DFT results

| Compound | Symmetry | Functional | Mean Bader atomic volume of calcium [Å3] | Mean Bader atomic volume of aluminum [Å3] | Mean Bader atomic volume of silicon [Å3] | Mean Bader atomic volume of oxygen [Å3] |
|---|---|---|---|---|---|---|
| CaAl2SiO6 | C2 | r2SCAN meta-GGA | 11.3 | 3.4 | 2.7 | 14.1 |